Simulation summary

At the LDA level, IrBi3 [Pnma, #62] shows a magnetization M of 0.00 μ_B/atom.

At the r2SCAN level, ZrMo2B2 [P4/mbm, #127] shows a magnetization M of 0.00 μ_B/atom.

At the r2SCAN level, SmCoGa2 [Cmmm, #65] (remark: 4f moments left out) shows a magnetization M of 0.00 μ_B/atom.

According to vdW-DF3-opt2, Sc4SbTe3 [I4/mmm] has a magnetization M of 0.00 μ_B/atom.